Compound	Space group	System	Functional	Metastable transition level above valence band (-1/-2) [eV]	Metastable transition level above valence band (-2/-3) [eV]
o-hafnium(IV) oxide	Pca21	Y-Sr pair (Y(Hf)–Sr(Hf))	r2SCAN	0.61	0.58